Crystal; Case; Theory; Remark; Initial-state chemical shift of the Ga 1s binding energy from its mean in the defect-free film [eV]; Initial-state chemical shift of the Ga 1s XPS binding energy from the same atom's defect-free value [eV]
InGaZnO4 quenched into the amorphous state at 270 K ps⁻¹; "Ga atom (bonded to 5 O; 3.64 Å from the defect) at an O vacancy (charge +2; the missing O was bonded to 2 In and 2 Zn; nearest metals Zn at 1.6 Å, Zn at 1.9 Å, In at 2.5 Å, In at 2.6 Å and Ga at 3.0 Å)"; DFT-r2SCAN; "not checked against measurements; a learned potential made the glass; includes a lasting rearrangement of the glass; without the cell's charged background, about 0.2 eV higher per unit of positive charge; with the core hole its sign may differ"; 0.20; 0.32